{"formula": "Pt2CuAl6", "sg": "P-3m1, #164", "case": "Pt_Al^{×} (next to 6 Al, 3 Cu and 1 Pt), relative to the pure elements, supercell of 36 atoms", "xc": "PBEsol", "remark": "doubtful", "formation enthalpy [eV]": 0.0}
{"formula": "platinum", "case": "(111) facet, 9.2 Å thick layer", "xc": "PW91", "remark": "doubtful: it includes the strain energy of another functional's geometry", "surface energy [J/m2]": 1.4, "experiment": "Pt (Fm-3m): mean surface energy 2.28 J/m² (solid at melting point)"}
{"formula": "thortveitite (scandium disilicate)", "sg": "C2/m, #12", "case": "(110) facet, 15.1 Å thick layer", "xc": "LDA", "computed smallest direct gap [eV]": 4.219}
{"formula": "PdNiGe2", "sg": "Pmn2_1, #31", "case": "(100) facet, 5.2 Å thick layer", "xc": "PBEsol", "⟨dNN⟩ [angstrom]": 2.352, "slab thickness between the outermost nuclei [angstrom]": 3.530, "shortest nearest-neighbor distance [angstrom]": 2.298}